[r²SCAN] IrInF₆ (R-3m, rhombohedral): computed energy gap = 2.5 eV
[HSE] Ti₂PBi (P6₃/mmc, hexagonal), fixed Ti₂PSb cell: computed energy gap = 0.0 eV
[evGW0@r²SCAN] Cd₅ZnSTe₅ (Pmm2, orthorhombic): computed energy gap = 1.7 eV
[TPSS] SrCdW2O8 (I-4): computed energy gap = 3.0 eV
[GGA-PBEsol] Ni2AuCuIn2 (P3m1): computed energy gap = 0.0 eV
[HSEsol] In₃GaPAs₃ (Cm, monoclinic), +2% (001) biaxial strain: computed energy gap = 0.3 eV
[HSE06+D3] C20H24N4O10 (P-1): computed energy gap = 3.0 eV
[GW (G0W0 from r²SCAN)] Cs2CaZn2S4 (C2/m): computed energy gap = 4.2 eV
[HSE06+D3(BJ)] Sn₄SeS₅Te₂ (P1, triclinic), fixed Pt₄SeS₅Te₂ cell: computed energy gap = 0.0 eV
[rVV10] LaRuZn₄ (F-43m, cubic): computed energy gap = 0.0 eV
[OFR2] Mo₂AsN (Pmm2, orthorhombic): computed energy gap = 0.0 eV
[r²SCAN+D3(BJ)] C6Cl2N4S2 (P21/c), at 4 GPa: computed energy gap = 0.8 eV
[HSE06+D3(BJ)] In₄SeS₃ (Cm, monoclinic): computed energy gap = 1.4 eV
[GGA-PBEsol] In₃ScO₆ (R-3, rhombohedral), shear strain of +1.8% between the [11-20] and [0001] directions: computed energy gap = 1.9 eV
[r²SCANh] Ag₂SiO₃ (P2₁2₁2₁, orthorhombic), uniaxially strained by -0.8% along [010]: computed energy gap = 1.7 eV
[DSH] Ba₂Al₂O₅ (P4/mmm, tetragonal): computed energy gap = 4.0 eV
[HSE] ScBN₂ (P3m1, trigonal): computed energy gap = 3.1 eV
[HSE06+D3(BJ)] LiCdBr₃ (C2/m, monoclinic): computed energy gap = 4.1 eV
[mTASK] SnSeO (P3₁, trigonal), -1% (0001) biaxial strain: computed energy gap = 2.4 eV
[HSE] HfCr₄Al₃ (P4/mmm, tetragonal) (remark: doubtful: it relaxed to a cell whose proportions differ from the given one's by over 8%): computed energy gap = 0.0 eV
[r²SCAN] Ga (R-3m), -2.25% biaxial strain in the (0001) plane: computed energy gap = 0.0 eV; vs lab value: unstrained Ga (phase not stated): band gap 0 eV (a metal, no gap)
[r²SCAN] Ag₃TlZrS₄ (P-43m, cubic), +1% (001) biaxial strain: computed energy gap = 2.2 eV
[r²SCANh] CdS (R3m, rhombohedral), P = 6 GPa: computed energy gap = 2.4 eV; vs lab value: CdS (P63mc) at ambient pressure: band gap 2.42 eV (bulk)
[GGA-PBEsol] Ga₃B₃As₄Bi₂ (P3m1, trigonal), uniaxially strained by +4.5% along [11-20]: computed energy gap = 0.0 eV
[r²SCAN+SOC] FeRh₂Al₃ (P4/mmm, tetragonal): computed energy gap = 0.0 eV
[r²SCAN] Ta₃W₂Al₆ (Cmmm, orthorhombic): computed energy gap = 0.0 eV
[DD-RSH-CAM] LiScTi₂O₆ (R3, rhombohedral): computed energy gap = 6.1 eV
[HSE] SrMg₅Pb₂O (Cm, monoclinic): computed energy gap = 0.0 eV
[GFN1-xTB (tight binding)] TiMo₂TaSe₈ (P-6m2, hexagonal) (remark: doubtful: it relaxed to a cell whose proportions differ from the given one's by over 8%): computed energy gap = 0.0 eV
[MS0] SrPd₂SnP (I4mm, tetragonal): computed energy gap = 0.0 eV
[HSE] WNi₄Pd₂Zn (P-4m2, tetragonal): computed energy gap = 0.0 eV
[HSE] Mg₃BN₃ (P4/mmm, tetragonal): computed energy gap = 1.2 eV